First-principles data

DFT-LDA predicts that SrYGaO4 (I4mm) (at 4 GPa) (remark: doubtful: the pseudopotential, basis or grid may have caused an error) has a calculated band gap of 3.7 eV.

DFT (PBEsol) gives triclinic Li₂ZnTiH₈ (P1̄) (-3% axial strain in the [001] direction) a calculated band gap of 1.1 eV.

r2SCAN meta-GGA predicts that orthorhombic AuAgHg₂ (Pmm2) ((001) in-plane biaxial strain of -0.75%) has a calculated band gap of 0.0 eV.

DFT (PBEsol) predicts that VNb2TaO8 (Cmm2) (-1% biaxial strain in the (001) plane) has a calculated band gap of 0.0 eV.

HSE06 hybrid DFT predicts that an atomically thin sheet of ZrSnS₂Se₂ (remark: doubtful: the step to a band edge, which was taken from another method's bands, may not hold here) has a calculated band gap of 0.2 eV.

DFT-LDA predicts that CdZnSeTe (R3m) has a calculated band gap of 0.6 eV.

HSE06@PBE predicts that monoclinic InGaAlSb₃ (Cm) (initial structure: Cm (No. 8), variant 1) has a calculated band gap of 0.7 eV.

DFT-LDA gives rhombohedral lutetium(III) telluride (R3̄c) a calculated band gap of 1.0 eV.